| crystal | system | theory | remark | C_Q(¹⁷O) [MHz] |
|---|---|---|---|---|
| amorphous InGaZnO4 of low density (5.24 g/cm³) | O atom (bonded to 1 In, 1 Ga and 1 Zn at 1.88 to 2.01 Å), defect-free, quenched sample 3 | HSE06 on r²SCAN geometries | such values missed their lab check; a learned potential made the glass | 6.01 |